HSE predicts that La3NAs2 in Immm, no. 71 has an E_f of -1.48 eV/atom. GGA-PBEsol gives LuAlSn in P-6m2, no. 187 an E_f of -0.36 eV/atom. GGA-PBEsol predicts that Ba2MgO2I2 in I4/mmm, no. 139 has an E_f of -2.37 eV/atom. MACE-MPA-0+D3(BJ) (machine-learned potential) gives K5AuBi2 in R-3m an E_f of -0.42 eV/atom. PET-OMat-S (machine-learned potential) gives Fe6SnGe in P4/mmm, no. 123 an E_f of 0.00 eV/atom. HSE gives Al3NP2 in P6_3mc, no. 186 an E_f of -0.69 eV/atom. LDA gives MgCuZn3O5 in Imm2, no. 44 an E_f of -1.68 eV/atom. OFR2 gives RhPt2Zn in Cmmm, no. 65 an E_f of -0.31 eV/atom. LDA gives Cr3MnAl2 in P4mm, no. 99 an E_f of -0.19 eV/atom. GGA-PBEsol predicts that Ti5Pd in P4/mmm, no. 123 has an E_f of -0.19 eV/atom. r2SCAN+D4 predicts that Cd3HgS2Se2 in Pmm2 has an E_f of -0.66 eV/atom. r²SCAN gives K2ZnGeCl6 in R3, no. 146 an E_f of -1.57 eV/atom. r²SCAN gives MoO3 in P-421m an E_f of -2.06 eV/atom. Measurements on MoO3 (orthorhombic MoO3 type, Pnma) find a formation enthalpy of -180.3 kcal/mol (298 K). OFR2 predicts that Ru2CuZn in P4mm, no. 99 has an E_f of 0.01 eV/atom. HSE gives BaAlCu2 in R3m an E_f of -0.15 eV/atom. GGA-PBEsol predicts that Pd3Zn in P-6m2, no. 187 has an E_f of -0.25 eV/atom. r2SCAN+SOC predicts that Lu3S2 in R-3m, no. 166 has an E_f of -1.71 eV/atom. RPA@r2SCAN gives NbMo4 in R-3m, no. 166 an E_f of -0.09 eV/atom. r²SCAN gives Sr2NaLaIr in P4/mmm, no. 123 an E_f of -0.27 eV/atom. r2SCAN+D3(BJ) predicts that AgZn2AlSe4 in I-42m, no. 121 has an E_f of -0.76 eV/atom. LDA gives SnB2TiO6 in R-3, no. 148 (remark: doubtful: it includes the strain energy of another functional's geometry) an E_f of -2.70 eV/atom. mBEEF gives Cd2Zn3S3Te2 in Cm, no. 8 (remark: doubtful: it includes the strain energy of another functional's geometry) an E_f of -0.66 eV/atom. PET-OMAD-S+D3(BJ) (machine-learned potential) predicts that Mg3Te2S in Cm has an E_f of -0.91 eV/atom. r²SCAN gives Lu3HfPd4 in Cm an E_f of -0.88 eV/atom.